crystal & space group & theory & mixing energy relative to Mo$_3$Co and W$_3$Co in the Pm$\bar{3}$n structure [meV per atom] & VRH Poisson's ratio & v$_L$ (polycrystal) [km s⁻¹] & S-wave velocity of the polycrystalline material [km s⁻¹] & Debye temperature derived from elastic moduli [K] \\
\hline
ordered Mo$_{0.5}$W$_{2.5}$Co & P$\bar{4}$m2 & DFT-PBEsol & -2.334 & 0.297 & 5.423 & 2.914 & 398.5 \\